According to BEEF-vdW, monoclinic Ta₂W₅ in C2/m, #12 (remark: doubtful: it includes the strain energy of another functional's geometry) has a heat of formation of -0.08 eV/atom.
At the DFT-r2SCAN level, cubic NiPt₃Si₈ in Pm3̄m, #221 shows an electronic density of states near the Fermi level (within about 0.4 eV) of 0.278 states/eV per atom.
At the DFT-PBEsol level, monoclinic Cs₄TeSSe₄ in Cm, #8 shows a cell volume per atom of 36.8 Å³ per atom.
At the DD-RSH-CAM level, substitutional Mo on the Zr site in orthorhombic strontium zirconate in Pnma, #62 (doped with 12.5% molybdenum) (remark: doubtful: differences from other cells or methods may come from unequal k-meshes, smearings or other settings) shows a maximum site-projected spin moment of 1.293 Bohr magnetons.
At the DFT-PBEsol level, a (010) film of BaIr₂Sn₂ (thickness t ≈ 12 Å (ordered-cell indices)) shows an electronic density of states near the Fermi level (within about 0.2 eV) of 0.540 states/eV per atom.
According to SevenNet-0 (machine-learned potential), tetragonal Ca₂CdSbBr₃ in P4/mmm, #123 has an isotropic shear modulus μ (Hill approximation) of 12.05 GPa, a Hill-averaged Young's modulus of 32.14 GPa, a max. Γ phonon freq. (computed cell) of 184.0 1/cm, a Poisson's ratio (Hill) of 0.334, a longitudinal wave speed c_L in a polycrystal of 3.472 km/s and a v_t (polycrystal) of 1.735 km/s.
At the DFT-r2SCAN level, substitutional Bi on the Ge site (site 10 of 12) in monoclinic SnGe₃ in Cm, #8 (1 of 36 replaced) shows an a-axis length of 7.286 angstrom, a lattice constant b of 4.212 angstrom, a cell parameter along the c axis of 27.58 angstrom, a doped-site bond distance d_avg, averaged over the 4 nearest neighbours of 2.775 angstrom and a change in average atomic volume of 1.808 %.
At the DFT (LDA) level, a sheet of monoclinic In₂Sb₂S₃Te₃ in Pm, #6 (2 ML) shows an electronic density of states near the Fermi level (within about 0.2 eV) of 0.240 states/eV per atom.
According to DFT-PBEsol, substitutional N on the B site in hexagonal ZrFe₃B₂ in P6/mmm, #191 (1 of 12 replaced) has an a-axis length of 4.867 angstrom, a cell parameter along the c axis of 2.979 angstrom, a doped-site bond distance d_avg, averaged over the 6 nearest neighbours of 1.947 angstrom and a change in average atomic volume of -0.715 %.
At the OFR2 level, the (001) surface of MgV2O6 in C2/c (8.1 Å film) shows a calculated E_gap of 2.84 eV.
According to PET-OMat-S (machine-learned potential), the (100) surface of NpAs2 in P4/nmm (5.9 Å film) has a surface energy γ of 1.19 J m-2.
According to r²SCAN+rVV10, substitutional Ni on the vanadium site in scheelite scandium vanadate (1 of 4 replaced) has a substitution energy E_sub of 9.10 eV.
According to LAK, rhombohedral Zr₂VCu₃ in R3̄m, #166 has a net spin moment of 0.16 μB/atom.
According to OFR2, monoclinic Li₂BaCd₂Si₂ in C2/m, #12 has an electronic density of states near the Fermi level (within about 0.4 eV) of 0.240 states/eV per atom.
According to DFT-r2SCAN, the (010) face of monoclinic MgCdZn₂Se₄ in Cm, #8 (slab thickness = 10.3 Å) has a valence band maximum below the vacuum level of 6.05 eV.
According to MS0, the (100) surface of BaMgGaSn2 in I-4m2 (4.7 Å film) has an electronic density of states near the Fermi level (within about 0.2 eV) of 0.883 states/eV per atom.
According to r²SCAN+rVV10, the (010) face of orthorhombic Ti₆CoCu₅ in Cmm2, #35 (slab thickness = 12.9 Å) has an electronic density of states near the Fermi level (within about 0.2 eV) of 0.670 states/eV per atom.
At the mBEEF level, a neutral interstitial C atom in tetragonal Pt₆AuIn in P4/mmm, #123 (32-atom supercell, referenced to the pure elements) (remark: doubtful: it includes the strain energy of another functional's geometry) shows an E_f of 1.37 eV.
At the DFT-r2SCAN level, a neutral Ta-site vacancy (6-fold site) in tetragonal Sr₂Ta₅O₉ in P4/mmm, #123 (32-atom supercell, referenced to the pure elements) shows an E_f of 4.90 eV.
At the WC level, trigonal Na₂TeF₆ in P312, #149 shows an isotropic shear modulus μ (Hill approximation) of 12.91 GPa, a Hill-averaged Young's modulus of 33.50 GPa, a single-crystal elastic constant C11 of 53.91 GPa, a single-crystal elastic constant C12 of 26.53 GPa, a single-crystal elastic constant C13 of 19.22 GPa and a single-crystal elastic constant C33 of 28.33 GPa.
At the DFT-r2SCAN level, Sb substituting for Ge (site 6 of 7) in Ge7S2Se2Te3 in Cm (1 in 28) shows an a-axis length of 7.792 angstrom, a lattice constant b of 4.037 angstrom, a cell parameter along the c axis of 22.82 angstrom, a doped-site bond distance d_avg, averaged over the 6 nearest neighbours of 3.073 angstrom and a change in average atomic volume of 1.055 %.
At the DFT-HSE06 level, tetragonal zinc silicate in I4̄2m, #121 shows a calculated E_gap of 4.54 eV. In the lab, Zn2SiO4 (willemite, R-3) shows a band gap of 5.4 eV.
At the DFT-HSE06 level, the (101̄0) face of hexagonal CeSn in P6₃/mmc, #194 (slab thickness = 11.3 Å) shows a vacuum work function of 2.46 eV.
According to SevenNet-l3i5 (machine-learned potential), the (112̄0) face of trigonal Ru₅Ni₃ in P3m1, #156 (slab thickness = 6.6 Å) has a surface energy γ of 2.60 J m-2.